Task: estimate the r2SCAN + harmonic transition-state theory result for a Ge DB (Si3≡Ge•) near the relaxed-Si0.75Ge0.25(001)/SiO2 interface (0.5 Å into the Si0.75Ge0.25 from interface 2, total charge 0, reaction: Ge• + HF → Ge-F + H) (remark: one path at one site in one model; the released atom ends up bonded, not free; the products have a lower arrangement; only H's modes are counted, with one too many at the saddle; no tunnelling; not checked against measurements).
Answer: factor by which the reverse reaction is faster with hydrogen than with deuterium at 125 °C 1.3 and factor by which the reverse reaction is faster with hydrogen than with deuterium at 400 °C 1.2

Task: estimate the r2SCAN+rVV10 result for the removal of one surface atom as TiCl4(g) on hydroxylated anatase TiO2(001), with 4.7 terminal OH per nm², after replacing 4.7 OH per nm² by Cl (1.28 nm² cell) (remark: not checked against measurements; an upper bound).
Answer: E_removal (easiest site found, any ligands from the surface) 6.17 eV

Task: estimate the r2SCAN with HSE06 band edges result for copper at the indium position (Cu_In) in cubic ordered In0.25Al0.75As [P-43m] (atomically ordered alloy, growth limit most favourable to defect formation, copper and indium chemical potentials of 0 and -0.77 eV, respectively, measured from the elements) (remark: not checked against measurements).
Answer: defect formation energy at the valence band maximum (q = +1) 1.43 eV, defect formation energy at the valence band maximum (q = 0) 1.50 eV and defect formation energy at the valence band maximum (q = -2) 3.18 eV

Task: estimate the r2SCAN-D4/SMD//B3LYP-D4 result for HF attack with Si–N bond breaking at the Si(OH)2-NH site of a Si(OH)2NH(SiH2NH) ring cluster representing silicon nitride in aqueous medium (3 extra explicit H2O, [etchant] = 1 M, direct route, no adduct) (remark: this method missed its lab check; the change with temperature is unreliable; ωB97M-V's Si-N barriers are far below those from measured etch rates).
Answer: log10 of the reaction rate per bond in 1/s from the Eyring equation at 80 °C with 1 M etchant 8.7

Task: estimate the DD-r2SCAN result for tin at the lanthanum position (Sn_La) in hexagonal La2O3 [P-3m1] (net spin moment: 1 μB for charge 0, 0 μB for charge -1) (remark: one charge is never the lowest (negative U); such values missed their lab check).
Answer: vertical optical emission energy, conduction band to defect, charge 0 before capture 1.47 eV and optical ionization energy (vertical) for electron detrapping from charge -1 4.10 eV

Task: estimate the r2SCAN+rVV10 on rescaled rev-vdW-DF2 geometries result for interstitial P in the subsurface of Si-terminated IrSi(011) (in the b < a < c setting, P surface density 1.3 atoms/nm², most stable site in the first 2.15 Å below the surface) (remark: the same calculation in rev-vdW-DF2 missed its lab check on pure metals; a host atom moved far off its site; metastable, as a structure with a displaced host atom lies over 1 eV lower).
Answer: phosphorus absorption energy (gas reference: PH3 minus 3/2 H2, negative for exothermic uptake) 1.42 eV and ΔE relative to on-surface P 2.25 eV

Q: What does HSE06 on r2SCAN+rVV10 geometries give for antipolar orthorhombic (Pbca) ZrO2 where Ca occupies 3.12% of the cation sites and the O sublattice has 1.56% compensating and 3.12% uncompensated vacancies (no applied stress, one SQS realization with cell contents Zr31CaO61) (remark: not checked against measurements)?
A: The E_HOMO − E_HOMO(polar Pca2_1 phase), anion-aligned is -0.17 eV and the conduction band edge relative to that of the polar Pca21 phase, with levels aligned at the anions is -0.05 eV.

Q: What does ωB97M-V/C-PCM//B3LYP-D4 give for H3O⁺-assisted hydrolysis of the Zr–N bond of Zr(OH)3-NHZr(OH)3 (a model cluster for the oxidized zirconium nitride surface) in water (hydrolysis in 1 M etchant with 3 extra explicit solvent waters) (remark: this method missed its lab check; includes the metal's uptake of water; the metal may hold too few waters; forms with a further bridge, which can be much lower, were left out)?
A: The Gibbs free energy of the reactant complex relative to the separated reactants at 25 °C is -239.5 kJ/mol, the ΔG‡ (Zr–N cleavage, 25 °C, vs. separated reactants) is -177.4 kJ/mol and the ΔG(separated reactants → product complex) at 25 °C is -286.1 kJ/mol.

Task: estimate the r²SCAN result for diamond:B (Fd-3m host, 0.781% B occupancy of the C sites, 1.4×10²¹ dopants per cm³) (neutral dopants in a periodic supercell, undoped r2SCAN lattice parameters) (remark: the same calculation in HSE06 missed its lab check).
Answer: rigid-band optical mass change on switching on spin-orbit coupling (undoped host at the same hole concentration) 0.0 %

Q: What does r²SCAN give for Ru substituting for Sc at the coincidence interface of Al3Sc(111) with Ti-terminated TiN(111) (one solute atom per 0.87 nm², matched at 1:4 surface cells, rotated by 0°, TiN strained by -3.4% and -3.4%) (remark: not checked against measurements; an idealized interface, with no sites tried inside the TiN; the conductor would break within itself first)?
A: The free-surface segregation energy from a substitutional site in bulk Al3Sc (negative if bound), solute on the Al3Sc fracture surface is -1.27 eV.

Q: What does HISS give for V_O with added N near the a-La2O3/a-SiO2 interface (a-La2O3 side of interface 1, d = 1.8 Å) (remark: one site in one model; shallow levels aren't counted; the passivant doesn't stay bonded at the defect; the defect moves or rebonds away from this site; includes a wider rearrangement of the stack; a more oxidized form may be more stable; its depth differs with its charge)?
A: The equilibrium charge state for EF = E_VBM of a-La2O3 is 5 e and the thermodynamically stable charge state for EF at the a-La2O3 CBM is -1 e.

Task: estimate the r2SCAN-D4//ωB97X-D3(BJ) result for the reactant complex of the gas-phase ligand exchange SiH(N(CH3)2)3 + BH3 → SiH2(N(CH3)2)2 + BH2N(CH3)2 (singlet state) (remark: not checked against measurements).
Answer: ΔH_298 with respect to the isolated reactants -127.9 kJ/mol

Task: estimate the PBEsol on HSE06 geometries result for gallium at the zirconium position (Ga_Zr) in monoclinic O2Zr (charge +2, spin 3/2, about C1 symmetry, nucleus: Zr with 7 O at 2.02 to 2.29 Å, 2.29 Å from the atom with the most spin) (remark: a lower, rearranged state exists; the isotropic part is numerically unsure by about 3 MHz; the isotropic part lacks core polarization).
Answer: ⁹¹Zr isotropic hyperfine coupling constant 4.56 MHz

Q: What does HSE give for the titanium–silicon complex (Ti_Hf–Si_Hf) in m-HfO2 (ground-state configuration in each charge state) (remark: the spin is unsure; not checked against measurements)?
A: The V_rel (q = -2, EF = VBM) is 2.8 Å3, the Ω_rel for q = -2 with EF at the conduction-band minimum is 2.7 Å3, the strain derivative of the defect formation energy, dE_f/dε, for biaxial tension in the (001) plane, q = -2, EF at the VBM is -50 meV/% and the first derivative of the defect formation energy with respect to tensile strain, [100] uniaxial stress, q = -2, Fermi level pinned at the top of the valence band is -111 meV/%.

Task: estimate the ωB97X-D3(BJ) result for the transition state of the gas-phase oxidative addition Pt(CH3)2(cod) + HF → PtH(CH3)2(cod)F (singlet path; cod: 1,5-cyclooctadiene).
Answer: length of the F-H bond being cleaved 1.36 Å, MBO(F–H) for the breaking bond 0.31, forming Pt–F bond length 2.25 Å, forming-bond Pt-F Mayer BO 0.29, forming Pt–H bond length 1.59 Å and forming-bond Pt-H Mayer BO 0.63

Task: estimate the RPBE ΔSCF on r2SCAN+rVV10 geometries result for an N atom (in C2H6N; bonded to 2 C, and to 3 Ta of the surface) of reacted SiMe2(NMe2)2 (split into C4H12NSi (on Ta) and C2H6N (on Ta)) on bare θ-TaN(0001), ending in Ta (surface concentration Γ = 1.12 nm⁻²) (remark: not checked against measurements; the surface is metastable, as it has a lower form; other products may be lower).
Answer: N 1s CLS (reference: N bonded to 2 C and Si in gaseous BDMADMS, adsorbate-free surface WF added) 0.78 eV

Q: What does r2SCAN+rVV10 on rev-vdW-DF2 geometries give for an ordered monolayer of the carboxylic acid C8H8O2 (R-COOH → RCOO* + ½ H2, R = benzyl) on bare Co(0001) (4.76 molecules per nm², 2 per cell) (remark: not checked against measurements; uncertain by about 0.2 μB)?
A: The spin moment of the ferromagnetic slab after coating minus that before is 0.3 μB per molecule.

Task: estimate the r2SCAN+rVV10 on r2SCAN geometries result for (100) cleavage through a layer of substitutional Ag on Cu sites in cubic Cu [Fm-3m] (Ag areal density 3.92 nm⁻², i.e. 1 per 4 in-plane primitive cells, uncharged cell, interlayer spacing 1.79 Å at the cut) (remark: the same calculation in r2SCAN missed its lab check).
Answer: change in relaxed work of separation per Ag atom (bulk-to-surface segregation energy, negative if embrittling) -0.68 eV and relative shift of the relaxed separation work from the pure-crystal value -10.4 %

Q: What does r²SCAN give for interstitial H in amorphous In2O3 (in cells of 150 atoms) (150-atom sample no. 6, Fermi level at the conduction band minimum, against ½H2) (remark: a learned potential made the glass; the activation energy is too high, to judge by measurements on In-Ga-Zn oxides)?
A: The combined formation (lowest) and long-range migration energy, E_f + Eb, in the +1 charge state is -0.38 eV.

Task: estimate the optB88-vdW//rev-vdW-DF2 result for cyclo[CH(SiI)CHCHCHCH]* decomposition to (Cp)* and SiI* over Si-terminated HfSi(210) (indexed with b < c < a) (remark: not checked against measurements).
Answer: energy change of the surface reaction, each species adsorbed on its own -0.31 eV

Q: What does HSE give for Ti on Ga's site in β-Ga2O3 [C2/m] (on the Ga site with 6 O neighbours at a mean 2.00 Å, net spin 0 μB at charge +1 and 1 μB at charge 0)?
A: The E(1+/0) - E_VBM is 3.51 eV and the E_CBM - E(1+/0) is 0.69 eV.

Task: estimate the HSE06-D3(BJ)//r2SCAN+rVV10 result for the reaction O-H* + SiH2Cl2 → O-SiH2Cl* + HCl (first ligand exchange) on chlorinated α-Al2O3(0001), with 5.1 terminal Cl and 5.1 bridging OH per nm² (1.37 nm² cell) (remark: not checked against measurements).
Answer: E(pre-reaction complex) − E(surface) − E(gas-phase reactant) -0.35 eV, reaction energy after byproduct desorption, relative to the separated reactants 1.61 eV, reaction energy ΔE at the best site sampled, with reactants and products at infinite separation 0.67 eV, net energy change for adsorption plus surface reaction, starting from separated reactants and excluding product desorption 1.38 eV and ΔE_des (gaseous product) 0.23 eV

Task: estimate the PBEsol on HSE06 geometries result for the silicon–sulfur complex (Si_Ge–S_Ge) in diamond-cubic Ge (at the measured lattice, charge +1, spin 1/2, about Cs symmetry, nucleus: S with 1 Si at 2.26 Å and 2 Ge at 2.45 Å, part of the defect, 2.97 Å from the atom with the most spin).
Answer: CQ(³³S) 14.9 MHz and local spin population from Voronoi analysis 0.079 electrons

Q: What does HSE06 ΔSCF on r2SCAN+rVV10 geometries give for a surface N atom (bonded to 2 Si, and to 2 B of the adsorbate; 0.1 Å below the adsorbate-free surface's top heavy atom) beside reacted B2H6 (split into B2H5 (on N and Si) and H (on Si)) on clean (0001) surface of β-Si3N4 (surface concentration Γ = 0.67 nm⁻²) (remark: its lab check passed, but had no case like this; the surface is metastable, as it has a lower form; other products may be lower)?
A: The BE(N 1s) relative to E_vac of the surface prior to adsorption (single-line experimental calibration) is 404.87 eV and the N 1s core-level shift with respect to the substrate line is 2.21 eV.

Q: What does PBEsol on r2SCAN geometries give for Pt solute in hexagonal Pd2Si [P-62m] (element-rich limits at μi = μi(pure element) or where a vacancy formation energy reaches zero, other compounds neglected) (remark: not checked against measurements; this route is in doubt)?
A: The activation energy for interstitial diffusion at equilibrium under Pd-rich conditions, referenced to the most stable site is 2.27 eV and the activation energy for interstitial diffusion at equilibrium under Si-rich conditions, referenced to the most stable site is 3.42 eV.

Q: What does HSE06 on r2SCAN+rVV10 geometries give for polar orthorhombic (Pca21) HfO2 with Ce on 6.25% of the cation sites ((001) film at +1% biaxial strain, one quasi-random Hf30Ce2O64 cell, uniform polarization reversal with the polar and spacer layers swapping roles)?
A: The theoretical energy gap (at the transition state) is 4.2 eV.

Q: What does HSE06 on r2SCAN geometries give for a metal with a share of the trapped electrons at an O vacancy (charge 0) in InGaZnO4 in a low-density amorphous state at 4.75 g/cm³ (remark: such values missed their lab check, which had only other elements; a learned potential made the glass; some sites aren't minima in HSE06; some sites include a lasting rearrangement of the glass)?
A: The average magnitude of C_Q = e²qQ/h for ¹¹⁵In over 34 sites where the species is In is 273 MHz, the min abs(C_Q) for ¹¹⁵In over 34 sites where that atom is In is 123 MHz, the max. absolute ¹¹⁵In QCC (C_Q, 34 In sites) is 471 MHz, the standard deviation (1σ) of the magnitude of the ¹¹⁵In quadrupolar coupling constant C_Q over 34 In sites is 92 MHz, the absolute value of C_Q(¹¹⁵In), averaged over the 16 sites with 3-fold oxygen coordination is 309 MHz and the absolute value of C_Q(¹¹⁵In), averaged over the 16 sites with 4-fold oxygen coordination is 238 MHz.

Q: What does HSE06 on r2SCAN geometries give for a Ga atom (bonded to 4 O at 1.80 to 1.93 Å) in amorphous Ga-Zn oxide (Ga:Zn = 5:1) (defect-free, quenched sample 7) (remark: such values missed their lab check; a learned potential made the glass)?
A: The C_Q(⁷¹Ga) is -20.1 MHz.

Q: What does RPBE//rev-vdW-DF2 give for bond scission SiH2Cl2* → SiHCl2* + H* on the δ-Ni2Si(100) slab (b < a < c) terminated in Ni and precovered with 22.9 Ni per nm² (1.05 nm² surface supercell) (remark: the saddle is mainly another motion than the bond's breaking; it binds differently on the clean surface)?
A: The transition-state energy relative to that on the clean surface, both referenced to the gas phase is 1.01 eV.

Task: estimate the r2SCAN+rVV10 result for 6-layer MoS2 with AbA BcB AbA BcB CaC BcB stacking (registry given bottom first, anions in caps) (remark: not checked against measurements).
Answer: mean electrostatic potential at the atomic positions in layer 2 referenced to that in layer 1 (bottom layer counted first) -45.5 mV, interlayer charge transfer (electrons moving from layer 1 up to layer 2) 1.69 ×10¹² cm⁻², mean electrostatic potential at the atomic positions in layer 3 referenced to that in layer 2 (bottom layer counted first) 54.4 mV, interlayer charge transfer (electrons moving from layer 2 up to layer 3) -1.80 ×10¹² cm⁻², mean electrostatic potential at the atomic positions in layer 4 referenced to that in layer 3 (bottom layer counted first) -55.6 mV and interlayer charge transfer (electrons moving from layer 3 up to layer 4) 1.79 ×10¹² cm⁻²

Task: estimate the r2SCAN with HSE06 band edges result for antimony at the sulfur position (Sb_S) in cubic ordered ZnSe0.25S0.75 [P-43m] (ordered alloy, chemical potentials referenced to the elemental phases) (remark: not checked against measurements).
Answer: defect formation energy at mid-gap 3.23 eV and q minimizing the formation energy E_f(q) at EF = Eg/2 above the VBM -1 e

Task: estimate the transition-state theory on r2SCAN+rVV10 with PBEsol's prefactor result for one Zn adatom at the A step of Ru(0001), the step with a square microfacet (remark: this method missed its lab check on barriers; the program warned about an electronic state; the slab's magnetism may be an artefact).
Answer: hop-over (roll-over) step-descent rate per path at 25 °C 2.4e+08 s⁻¹, hop-over (roll-over) step-descent rate per path at 100 °C 1.4e+09 s⁻¹, hop-over (roll-over) step-descent rate per path at 250 °C 1.1e+10 s⁻¹ and hop-over (roll-over) step-descent rate per path at 400 °C 3.5e+10 s⁻¹